Computed values

Within N12, VB₄ (space group Immm) is found to have an average DOS within approximately ±0.2 eV of the Fermi level of 0.316 states/eV per atom. FeCo₂Ni₂ (space group R3m) (-1.5% isotropic strain within the (0001) plane) was studied in DFT-HSE06, where its average DOS within approximately ±0.2 eV of the Fermi level equals 0.294 states/eV per atom, its spin polarization near EF equals -27.72 % and its largest on-site spin moment equals 3.145 μB. V2Sb (space group I4/mmm) was studied in WC, where its average DOS within approximately ±0.2 eV of the Fermi level equals 1.002 states/eV per atom and its Fermi velocity averaged over the Fermi surface equals 3.072 10⁵ m/s. Mg₂Sc₂Pt₃ (space group R3̄m) (+3% isotropic strain within the (0001) plane) was studied in DFT (LDA), where its average DOS within approximately ±0.2 eV of the Fermi level equals 0.573 states/eV per atom. Within DFT-r2SCAN, Hf₃Ge₂ (space group P4/mbm) (pressurized to 10 GPa) is found to have an average DOS within approximately ±0.2 eV of the Fermi level of 0.597 states/eV per atom. Within r²SCAN+SOC, BaSrMg₂In₆ (space group C222) (-3% isotropic strain within the (001) plane) is found to have an average DOS within approximately ±0.2 eV of the Fermi level of 0.297 states/eV per atom. SrGd₂NiO₅ (space group Immm) was studied in DFT-PBEsol, where its average DOS within approximately ±0.2 eV of the Fermi level equals 0.295 states/eV per atom, its spin polarization near EF equals -66.63 % and its largest on-site spin moment equals 6.768 μB. Within DFT (LDA), Fe2PtGa3 (space group P4/mmm) is found to have an average DOS within approximately ±0.2 eV of the Fermi level of 0.823 states/eV per atom and a largest on-site spin moment of 0.000 μB.